PbZnSe2 (No. 123), same cell size and shape as PbCdSe2 | GGA-PBEsol | DOS near EF (about ±0.2 eV) 0.235 states/eV per atom | average electron speed at the Fermi level 6.536 10⁵ m/s
Zr8W (No. 139), biaxial ε∥ = -1%, (001) plane | r²SCAN | DOS near EF (about ±0.2 eV) 1.559 states/eV per atom | total energy per atom referenced to zero strain 1.102 meV per atom | mean in-plane stress (negative in compression) -0.847 GPa
Zr2Mo2CrC5 (No. 160) | r²SCAN+rVV10 | DOS near EF (about ±0.2 eV) 0.238 states/eV per atom | degree of spin polarisation around EF 0.60 % | maximum site-projected spin moment 2.209 μB
TiNb3CN3 (No. 156) | HSE | DOS near EF (about ±0.2 eV) 0.321 states/eV per atom